Computed values

Within r²SCAN, the (001) surface plane of K2NiF4-type K2CoF4 (I4/mmm, No. 139) (19.6 Å thin film) is found to have a near-Fermi-level density of states (DOS, window half-width ≈ 0.2 eV) of 0.571 states/eV per atom, a spin polarisation near the Fermi level of -100 % and a max. atomic spin moment ms of 2.747 μB. The (101) surface plane of Sr2PdIn2Sn4 (I4/mmm, No. 139) (17.0 Å thin film) was studied in HSE06, where its near-Fermi-level density of states (DOS, window half-width ≈ 0.2 eV) equals 0.380 states/eV per atom. Within HSE03+SOC, a Zn substitutional on Ag in SrAgAl6 (P4/mmm, No. 123) (1 in every 4 substituted) is found to have a near-Fermi-level density of states (DOS, window half-width ≈ 0.4 eV) of 0.243 states/eV per atom. A Co substitutional on Ir in MnIrPtGa (I-4m2, No. 119) (1 in every 8 substituted) was studied in PBEsol, where its ΔE_sub equals 0.43 eV. Within r²SCAN, the (010) surface plane of TaMo (C2/m, No. 12) (4.5 Å thin film) is found to have an average distance from each atom to its closest neighbor of 2.582 angstrom, a height difference between the highest and lowest nuclei in the film of 2.160 angstrom and a minimum interatomic distance of 2.510 angstrom. The (010) surface plane of SrYCuS3 (P21/m, No. 11) (7.7 Å thin film) was studied in HSE06, where its electron affinity (EA) equals 2.62 eV. Within PBEsol, AgRh3Ni3Pt2 (Cm, No. 8) is found to have a formation energy per atom of 0.10 eV atom⁻¹. A neutral Li-on-Al antisite defect in Li2PtAl (F-43m, No. 216) (64-atom host supercell, chemical potentials taken from the elemental phases) was studied in r²SCAN, where its defect formation energy equals 1.07 eV. Within PET-MAD-S 1.6 (machine-learned potential), Ta3Mo4 (I4/mmm) is found to have a wavenumber of the lowest-lying optical phonon at the Brillouin zone centre (negative if imaginary) of 69.32 cm⁻¹. Within r²SCAN-L, FePt4 (I4/m) is found to have a near-Fermi-level density of states (DOS, window half-width ≈ 0.2 eV) of 1.215 states/eV per atom, a spin polarisation near the Fermi level of -25.13 % and a max. atomic spin moment ms of 3.208 μB. Within OFR2, ScSe (Cmcm, No. 63) is found to have a near-Fermi-level density of states (DOS, window half-width ≈ 0.4 eV) of 0.522 states/eV per atom. Within AM05, Pb6SnSe4Te3 (Cm) is found to have a calculated widest band gap in the vicinity of the Fermi level of 0.366 eV and a calculated occupied-unoccupied gap of 0.366 eV. Within N12-SX, the (110) surface plane of TiRhAs (F-43m, No. 216) (6.2 Å thin film) is found to have a calculated direct band gap of 0.342 eV. A Mn substitutional on Fe (6-fold site) in Fe7Al4Ge6 (Im-3m, No. 229) (1 in every 14 substituted) was studied in PBEsol, where its near-Fermi-level density of states (DOS, window half-width ≈ 0.4 eV) equals 0.645 states/eV per atom, its spin polarisation near the Fermi level equals -56.07 % and its max. atomic spin moment ms equals 1.657 μB. Within LDA, the (110) surface plane of Ca2AuGa (P4/mmm, No. 123) (5.0 Å thin film) (remark: doubtful: it includes the strain energy of another functional's geometry) is found to have a surface energy γ of 0.91 J/m². Within r²SCAN+D3(BJ), the (001) surface plane of ordered Mg0.2Cd0.8O (I4/m, No. 87) (6.9 Å thin film) is found to have an electron affinity (EA) of 4.15 eV.